Simulation summary

formula	space group	theory	⟨V_Bader⟩(Cu) [Å^3]	⟨V_Bader⟩(Ga) [Å^3]	⟨V_Bader⟩(Al) [Å^3]
tetragonal AlGa₃Cu₂	#115	r2SCAN meta-GGA	17.6	16.7	9.1